Simulation summary

crystal	symmetry	case	theory	remark	hole conductivity effective mass (directional harmonic mean) [m_e]
MgZnGa$_{2}$Al$_{2}$O$_{8}$	Imm2, orthorhombic	-0.5% biaxial strain in the (001) plane	r2SCAN	doubtful	3.198